When hexagonal Mo₃BaTe₃ (#176) is calculated with r2SCAN+rVV10, the percent change of axes for 1 percent of volume (a) is 0.44 and the percent change of axes for 1 percent of volume (c) is 0.12.
We ran r²SCAN on Ruddlesden-Popper Ba2SnO4 (I4/mmm) and found that its percent change of axes for 1 percent of volume (a) is 0.35 and its percent change of axes for 1 percent of volume (c) is 0.30.
When Zr3N2 (Immm) is calculated with r²SCAN, the percent change of axes for 1 percent of volume (a) is 0.35, the percent change of axes for 1 percent of volume (b) is 0.27 and the percent change of axes for 1 percent of volume (c) is 0.39.
When hexagonal Pt₃Co₁₃ (#187) is calculated with r²SCAN, the percent change of axes for 1 percent of volume (a) is 0.33 and the percent change of axes for 1 percent of volume (c) is 0.33.
We ran r²SCAN on tetragonal Bi₂ErO₄Br (#123) and found that its percent change of axes for 1 percent of volume (a) is 0.17 and its percent change of axes for 1 percent of volume (c) is 0.66.
We ran r²SCAN on rhombohedral IrSr₄O₆ (#167) and found that its percent change of axes for 1 percent of volume (a) is 0.37 and its percent change of axes for 1 percent of volume (c) is 0.25.
We ran r²SCAN on hexagonal lithium peroxide and found that its percent change of axes for 1 percent of volume (a) is 0.32 and its percent change of axes for 1 percent of volume (c) is 0.37.
We ran r²SCAN on Fe2MnAl (I4mm) and found that its percent change of axes for 1 percent of volume (a) is 0.33 and its percent change of axes for 1 percent of volume (c) is 0.34.